Formula & Symmetry & System & Functional & Remark & Result \\
\hline
Ge3Pb11 & R3m & - & rev-vdW-DF2 & - & electronic density of states near the Fermi level (within about 0.4 eV) 0.315 states/eV per atom \\
NiIrW2 & Pmmm & - & DFT (LDA) & - & electronic density of states near the Fermi level (within about 0.4 eV) 0.689 states/eV per atom \\
titanium monosilicide (TiSi) & Cmcm & - & DFT-HSE06 & - & electronic density of states near the Fermi level (within about 0.4 eV) 0.317 states/eV per atom \\
Y3PdAg2 & C2/m & - & DFT-HSE06 & - & electronic density of states near the Fermi level (within about 0.4 eV) 0.559 states/eV per atom \\
Sn4Re & Fmmm & at the lattice parameters of MnSn4 & optPBE-vdW & - & electronic density of states near the Fermi level (within about 0.4 eV) 0.548 states/eV per atom \\
PtTe5 & P2/m & - & SOGGA & - & electronic density of states near the Fermi level (within about 0.4 eV) 0.377 states/eV per atom \\
GaMg2Si & C2 & - & AM05 & - & electronic density of states near the Fermi level (within about 0.4 eV) 0.235 states/eV per atom \\
AuNb & P4/mmm & - & vdW-DF-C09 & - & electronic density of states near the Fermi level (within about 0.4 eV) 0.869 states/eV per atom \\
Ga2AlZr6N3 & C2/m & - & PBEsol+SOC & - & electronic density of states near the Fermi level (within about 0.4 eV) 0.375 states/eV per atom \\
AgPd3ZrHf & Imm2 & - & DFT-HSE06 & - & electronic density of states near the Fermi level (within about 0.4 eV) 0.317 states/eV per atom; Hf2Pd3Ag–Zr2Pd3Ag mixing energy (P4mm endmembers as reference) 0.329 meV/atom \\
Mo6V4TiZr & C2/m & - & DFT-r2SCAN & - & electronic density of states near the Fermi level (within about 0.4 eV) 1.038 states/eV per atom \\
Zn10AuPd & C2/m & - & DFT (LDA) & - & electronic density of states near the Fermi level (within about 0.4 eV) 0.223 states/eV per atom \\
Pd8VTi & P4/m & - & DFT-r2SCAN & - & electronic density of states near the Fermi level (within about 0.4 eV) 0.826 states/eV per atom; spin polarization near E_F 21.29 %; ω_max(Γ) of the simulation cell 207.5 cm⁻¹; TiPd4–VPd4 mixing energy (I4/m endmembers as reference) -15.55 meV/atom \\
Ir2CoScB2 & Cccm & ε_biax = -2% in the (010) plane & DFT-HSE06 & doubtful: the differences between the cells may be largely numerical noise or rounding & electronic density of states near the Fermi level (within about 0.4 eV) 0.247 states/eV per atom \\
Pt5Ba & P6/mmm & - & optPBE-vdW & - & electronic density of states near the Fermi level (within about 0.4 eV) 0.756 states/eV per atom \\
Ni3Cu3Li2 & Fmmm & - & DFT (LDA) & - & electronic density of states near the Fermi level (within about 0.4 eV) 0.837 states/eV per atom \\
Co4TiZr3Si4 & I4mm & - & DFT-r2SCAN & - & electronic density of states near the Fermi level (within about 0.4 eV) 0.640 states/eV per atom; ω_max(Γ) of the simulation cell 421.0 cm⁻¹; ZrCoSi–TiCoSi mixing energy (P4/nmm endmembers as reference) 16.02 meV/atom \\
Hf2ZrIn9 & Fmmm & - & DFT-PBEsol & - & electronic density of states near the Fermi level (within about 0.4 eV) 0.368 states/eV per atom; Voigt–Reuss–Hill shear modulus 54.05 GPa; Young's modulus (Voigt–Reuss–Hill average) 134.8 GPa; ω_max(Γ) of the simulation cell 194.5 cm⁻¹; ZrIn3–HfIn3 mixing energy (I4/mmm endmembers as reference) -0.399 meV/atom; Hill-averaged Poisson ratio 0.247 \\
SnNbS4 & P2/m & - & r²SCAN+rVV10 & - & electronic density of states near the Fermi level (within about 0.4 eV) 0.356 states/eV per atom \\
Ni4Sr3BaSi4 & I4mm & ε_biax = +0.75% in the (100) plane & HSEsol & - & electronic density of states near the Fermi level (within about 0.4 eV) 0.507 states/eV per atom; energy difference ΔE with respect to the unstrained lattice 0.609 meV/atom; half-trace of the in-plane stress tensor (compression negative) 0.542 GPa \\
Pb3Gd & R-3m & - & DFT-PBEsol & - & electronic density of states near the Fermi level (within about 0.4 eV) 1.235 states/eV per atom; spin polarization near E_F -54.96 %; max. atomic spin moment m_s 6.892 Bohr magnetons \\
Ru4Sr2Si2AsP & Amm2 & - & DFT-PBEsol & doubtful: it relaxed to a cell whose proportions differ from the given one's by over 8% & electronic density of states near the Fermi level (within about 0.4 eV) 0.452 states/eV per atom; Voigt–Reuss–Hill shear modulus 71.96 GPa; Young's modulus (Voigt–Reuss–Hill average) 172.6 GPa; ω_max(Γ) of the simulation cell 398.2 cm⁻¹; SrRu2SiP–SrRu2SiAs mixing energy (I4mm endmembers as reference) -0.093 meV/atom; Hill-averaged Poisson ratio 0.199 \\
Zn3CaSr2Ba6 & Cmm2 & - & DFT-r2SCAN & - & electronic density of states near the Fermi level (within about 0.4 eV) 1.124 states/eV per atom; ω_max(Γ) of the simulation cell 129.7 cm⁻¹; Ba2SrZn–Ba2CaZn mixing energy (P4mm endmembers as reference) 1.887 meV/atom \\
AgPd3Zr2 & P4mm & - & AM05 & - & electronic density of states near the Fermi level (within about 0.4 eV) 0.449 states/eV per atom \\